Calculated properties

formula, space group, case, functional, remark, result
4H-SiC, -, "phosphorus-for-silicon substitution adjacent to a silicon vacancy, 4H phase, S = 3/2 center at the Si h site and Si k site, net charge 0 e, local symmetry close to Cs", DD-PBE0 on HSE06 geometries, -, net spin on all the C atoms 2.83 electrons; net spin on all the P atoms 0.01 electrons; net spin on all the Si atoms 0.16 electrons
low quartz (SiO₂), -, "carbon-for-oxygen substitution adjacent to an interstitial copper atom, spin-1/2 center with charge 0 and roughly C1 symmetry", DD-PBE0 on HSE06 geometries, -, net spin on all the C atoms 0.75 electrons; net spin on all the Cu atoms 0.10 electrons; net spin on all the O atoms 0.10 electrons; net spin on all the Si atoms 0.05 electrons
diamond cubic Si, Fd-3m, "C on Si's site next to a vacancy of Si, charge -1, spin 1/2, about Cs symmetry", DD-PBE0 on HSE06 geometries, -, net spin on all the C atoms 0.03 electrons; net spin on all the Si atoms 0.97 electrons
cubic diamond (C), -, "interstitial hydrogen atom, S = 1/2 center, net charge 0, point symmetry ~D3d", PBEsol on HSE06 geometries, -, net spin on all the C atoms 0.89 electrons; net spin on all the H atoms 0.12 electrons
hexagonal La₂O₃, -, "carbon-for-lanthanum substitution, charge state +3, total spin 1, approximate point group C1", HSE06 hybrid DFT, "a lower, rearranged state exists; not fully relaxed", net spin on all the C atoms 0.00 electrons; net spin on all the La atoms 0.00 electrons; net spin on all the O atoms 2.01 electrons
beta-Si₃N₄, -, "carbon-for-nitrogen substitution adjacent to a germanium-for-silicon substitution, q = 0, S = 1/2, 3-fold coordinated N site with a mean Si–N distance of 1.73 Å, approximate Cs symmetry", PBEsol on HSE06 geometries, -, net spin on all the C atoms 0.67 electrons; net spin on all the Ge atoms 0.01 electrons; net spin on all the N atoms 0.27 electrons; net spin on all the Si atoms 0.05 electrons
monoclinic HfO₂, -, "carbon-for-oxygen substitution adjacent to a fluorine-for-oxygen substitution, S = 1/2 center of charge +2 and roughly C1 symmetry, on one O site coordinated by 3 Hf at 2.08 Å on average and another by 3 Hf at 2.08 Å on average", PBEsol on HSE06 geometries, -, net spin on all the C atoms 0.67 electrons; net spin on all the F atoms 0.01 electrons; net spin on all the Hf atoms 0.09 electrons; net spin on all the O atoms 0.22 electrons
MgO, -, "carbon-for-oxygen substitution, S = 1/2 center, net charge -1, point symmetry ~D3d", r2SCAN on HSE06 geometries, -, net spin on all the C atoms 0.70 electrons; net spin on all the Mg atoms 0.16 electrons; net spin on all the O atoms 0.14 electrons